DFT results

Crystal, Space group, Case, Functional, Result
Ba3Sr3Ca8, P-1, -, PBEsol, density of states within about 0.4 eV of the Fermi level 1.419 states/eV per atom
tetragonal Tl₂SeCl₂Br₄, I4/m, "(101) slab, 17.4 Å film", PBEsol, surface energy 0.04 J/m²
monoclinic Cs₂GeSeTe, P2₁/m, "(010) slab, 4.4 Å film", PBEsol, electron affinity 1.74 eV
hexagonal Cu₂MgBa, P6₃/mmc, "(112̄0) slab, 9.0 Å film", SOGGA, density of states within about 0.2 eV of the Fermi level 0.587 states/eV per atom